Computed values

compound & space group & system & method & remark & result \\
\hline
outward migration of oxygen at the Si-terminated (112) face of tetragonal MoSi2 & - & 9.7 at./nm² of adsorbed O (8 per simulation cell), weakest-bound atom migrating from the deeper (2.15–4.3 Å) to the shallower (≤ 2.15 Å) subsurface region, most stable site in each, others as surface spectators & rev-vdW-DF2 & not checked against measurements; the layer reconstructs the surface, and other reconstructions may be lower; a lower minimum on the inner side makes the barrier from there higher; not the effective barrier, as the route passes a lower minimum that would trap the atom & energy of the saddle point relative to the starting site (without zero-point energy) 0.62 eV \\
CH3N(CH2)CH3* → CH3N(CH2)CH2* + H* on Al/Cu-terminated θ-CuAl2(101) & - & - & rev-vdW-DF2 & not checked against measurements & reaction energy (each species adsorbed separately) 0.46 eV \\
cubic Y2O3 & Ia-3 & bismuth at the yttrium position, Y sublattice position coordinated by 6 O atoms, mean separation 2.28 Å, total spin magnetization 0 μB (charge state 0), 1 μB (charge state -1) & HISS & one charge is never the lowest (negative U) & mass-weighted displacement ΔQ between the charge states (0/-1) 4.79 amu^½ Å; largest displacement of an atom between the charge states (0/-1) 0.30 Å \\
C2H4 on fluorinated monoclinic ZrO2(-111) with 18.0 F/nm² & - & 0.75 intact molecules per nm² & r²SCAN+rVV10 & not checked against measurements; the surface is metastable, as it has a lower form & adsorption energy (negative if bound) -0.48 eV \\